{"formula": "ordered Mg0.5Zn0.5Se", "sg": "No. 115", "case": "Sb dopant on a Se site (Sb_Se), an ordered alloy, in the growth that favours it most, with chemical potentials relative to the elements of 0 eV for Sb and -1.54 eV for Se", "xc": "r2SCAN+rVV10 with HSE06 band edges", "remark": "an unsure finite-size correction; not checked against measurements", "E_form at the VBM (q = +3) [eV]": 0.41}
{"formula": "aqueous species Zr(C7H4O3)(H2O)6²⁺", "case": "square antiprismatic, singlet, ligand bound by 1 carboxyl O and 1 phenolic O; ligand, in any protonation state: salicylate", "xc": "ωB97M-V/SMD//B3LYP-D4 with no outer waters", "WBO for the Zr–phenolic O bond of the ligand": 0.79, "WBI of the Zr–O bond to the ligand's carboxyl group": 0.61, "smallest WBI between Zr and a coordinated water molecule": 0.30, "maximum zirconium–water bond order (Wiberg)": 0.39}
{"formula": "chlorine substituting for oxygen in amorphous indium gallium zinc oxide (In:Ga:Zn = 1:2:1)", "case": "at an O site originally bonded to Ga at 1.85 Å, Zn at 1.94 Å, In at 2.27 Å", "xc": "DD-PBE0", "remark": "a learned potential made the glass; not checked against measurements; one site in one model", "Fermi level, counted upwards from the conduction band minimum, at which the ion takes two electrons and parts into a neutral O vacancy and a distant ion (charge +1) [eV]": -0.17}
{"formula": "AlTa2C", "sg": "No. 194", "case": "K diffusion via vacancies, on Al's site, paired with a vacancy of Al", "xc": "PBEsol on r2SCAN geometries", "remark": "the same calculation in r2SCAN missed its lab check; diffusion in real samples may be far faster", "activation energy for diffusion including the vacancy formation energy relative to bulk aluminum [eV]": 3.53}
{"formula": "the reaction C2H5* → C2H4* + H* on Al-terminated Al3Ta(110) precovered with 4.3 C2H5 per nm²", "case": "1.4 nm² cell", "xc": "harmonic transition-state theory on RPBE//rev-vdW-DF2", "log10(k1/s⁻¹), forward step, T = 200 °C": 0.6, "log10(k1/s⁻¹), forward step, T = 300 °C": 2.7, "log10(k1/s⁻¹), forward step, T = 400 °C": 4.2, "log₁₀(k_−1/s⁻¹), reverse step, per site with θ = 1 for each reacting adsorbate, T = 300 °C": -3.0}
{"formula": "the gas-phase abstraction Cu(P(CH3)3)(acac) + O → Cu(P(CH2)(CH3)2)(acac) + OH", "case": "acac: acetylacetonate", "xc": "transition-state theory with Eckart tunneling on r2SCAN-D4//ωB97X-D3(BJ)", "remark": "not checked against measurements; in ωB97M-V at 300 °C it's limited by collisions, so only an upper bound; overstated, as the saddle lies below the reactants; the pair may be trapped as a complex", "decadic logarithm of the reaction rate constant in cm³ per molecule per second at 100 °C in the high-pressure limit": -9.2, "decadic logarithm of the reaction rate constant in cm³ per molecule per second at 200 °C in the high-pressure limit": -9.2, "decadic logarithm of the reaction rate constant in cm³ per molecule per second at 300 °C in the high-pressure limit": -9.2, "decadic logarithm of the reaction rate constant in cm³ per molecule per second at 400 °C in the high-pressure limit": -9.1}
{"formula": "MoCp(CO)2(NO) adsorbed on Mo(110) precovered with 6.8 O per nm²", "case": "1.75 nm² cell", "xc": "rev-vdW-DF2", "remark": "an adsorbed state may be short-lived", "shortest bond from adsorbate Mo to surface Mo [Å]": 2.78, "minimum adsorbate–surface C–Mo distance [Å]": 2.21, "minimum adsorbate–surface O–Mo distance [Å]": 2.10, "minimum adsorbate–surface N–Mo distance [Å]": 2.10, "largest Mo-C bond length inside the adsorbate [Å]": 2.35, "C–C bond length in the adsorbate [Å]": 1.43}
{"formula": "amorphous Ga-Zn oxide (Ga:Zn = 1:5)", "case": "O atom (neighbours Zn at 1.77 Å (which has 2 O), Zn at 1.91 Å (4 O), Zn at 1.92 Å (4 O); 3.07 Å from the defect) at an O vacancy (charge +2; the missing O was bonded to 1 Ga and 2 Zn; nearest metals Ga at 1.8 Å, Zn at 2.1 Å, Zn at 2.5 Å, Zn at 3.2 Å and Zn at 3.6 Å)", "xc": "HSE06 ΔSCF on r2SCAN geometries", "remark": "not checked against measurements; a learned potential made the glass; without the cell's charged background, about 0.2 eV higher per unit of positive charge", "O 1s core-level shift (CLS) from the mean O binding energy in the pristine film [eV]": -0.25}